Computed values

crystal; symmetry; theory; formation enthalpy [eV per atom]
F6H6MnO2; P321; r2SCAN+rVV10; -1.81